Computed values

formula  symmetry  case  method  remark  result
CaNi3Zn8 intermetallic  C2  -  DFT (r2SCAN)  -  computed band gap Eg 0.00 eV
TaWS (tantalum tungsten sulfide)  P4/nmm  (001) facet  vdW-DF3-opt2  -  surface energy 0.33 J m⁻²
LiH2AsO4  C2/m  -  r2SCAN+D4  -  bulk modulus B0 76 GPa
Mn2Bi  Cmcm  -  DFT (r2SCAN)  -  max. atomic moment 3.78 μB; volume magnetization μ0M 0.00 T; magnitude of the spin polarization at the Fermi level 0.00 %; ferromagnetic stabilization energy relative to the lowest competing magnetic order -187 meV per magnetic atom
BaAlON (010)  Cmce  -  r2SCAN+rVV10  -  ionization energy (IE) calculated with a semilocal XC functional 1.53 eV; depth of the conduction band minimum below the vacuum level in semilocal DFT -0.89 eV
MoZnGa2  I4/mmm  -  DFT (r2SCAN)  -  E_f -0.16 eV per atom
Cs2HfI4Cl2  I4/mmm  (101) surface, against: water  r2SCAN+rVV10  about 0.3 eV more on a face of like energy; the crystal distorts in a learned potential  ionization energy (IE) calculated with a semilocal XC functional 5.75 eV; depth of the conduction band minimum below the vacuum level in semilocal DFT 3.30 eV
PrCdPSe  P3m1  -  r2SCAN+rVV10  -  shear modulus 22 GPa; modulus of elasticity 60 GPa
half-Heusler TaCoSn (110)  -  without spin polarization  DFT-PBEsol  -  surface energy 2.50 J m⁻²
CuCrO4  C2/c  -  r2SCAN+U+rVV10  -  total magnetic moment per atom 0.00 μ_B/atom
La2BeSiO2  P63/mmc  -  DFT (r2SCAN)  with most of the surface rearranged  weighted surface energy of the Wulff shape 0.98 J m⁻²; flatness of the equilibrium crystal habit 1.31; elongation of the Wulff polyhedron 1; sphericity of the equilibrium crystal shape 0.93; formation energy of a 5 nm nanoparticle -2.111 eV per atom
CsSnTe2 (cesium tin telluride)  P-1  -  r2SCAN+rVV10  -  V/N 43.4 Å3/atom
Ca3BeV12O32 (calcium beryllium vanadium oxide)  P1  -  r2SCAN+U  -  bulk modulus B0 59 GPa
Be2Ga2Al4O11 (beryllium gallium aluminum oxide)  C2/c  -  DFT-PBEsol  -  total magnetic moment per atom 0.00 μ_B/atom
Sn4TeSe3 (210)  P213  -  r2SCAN+rVV10  perhaps lowered by a distortion  surface energy 0.39 J m⁻²
Eu2Hf2O7 pyrochlore  -  -  PBEsol with Hubbard-I f levels  -  computed energy gap within Hubbard-I (either gapless or with a 4f level as a gap edge) 3.1 eV
BaGeC  Cmcm  -  DFT (LDA)  -  bulk modulus B0 58 GPa
Ti8Sb6Se9S16  P1  -  r2SCAN+rVV10  -  total magnetic moment per atom 0.00 μ_B/atom
AgCuInGaS4  I-4  -  r2SCAN+rVV10  -  crystallographic density Dx 4.77 g/cc; energy relative to the most stable decomposition products 6 meV per atom; cohesive energy Ec 3.79 eV per atom
LiLa2BiO6 (lithium lanthanum bismuth oxide)  P21/c  ion: Cu, by: interstitial, directions: 1  HSE06 (on a learned potential's structures, which DFT didn't relax again where its forces were small, with any size correction from that potential's own relaxations, and in HSE06's lattice)  -  copper interstitial migration energy along the most favorable pathway (HSE06) 1.42 eV
GeOsS  P21/c  -  r2SCAN+rVV10  -  computed band gap Eg 0.64 eV
ZnBeS2 (zinc beryllium sulfide)  I-42d  -  HSE06 with spin-orbit coupling where it matters, averaged at 300 K, over all directions  -  average effective mass of holes with the HSE06 hybrid functional 0.83 m_0
Hf8In4N5 (hafnium indium nitride)  R-3m  -  r2SCAN, at 300 K with vibrations  -  mean atomic volume at room temperature (r²SCAN, lattice vibrations included) 16.17 Å3/atom
Cs10P2Te3  Cmmm  -  DFT (r2SCAN)  -  V/N 50.0 Å3/atom